Simulation summary

SnLiNaF₆ in P312, in the NaLiTiF₆ lattice by GW (G0W0@r2SCAN) -> theoretical band gap 10.0 eV
InAl4P4Sb in R3m, +1.5% uniaxial strain along [11-20] by PET-OMat-S (machine-learned potential) -> lowest optical phonon at the zone centre (negative if imaginary) 36.51 cm⁻¹
ZnZrHf in P6₃/mmc by PET-OMat-S (machine-learned potential) -> lowest optical phonon at the zone centre (negative if imaginary) 74.33 cm⁻¹
Al4N2PAs in I-4 by mBEEF -> theoretical smallest direct gap 2.023 eV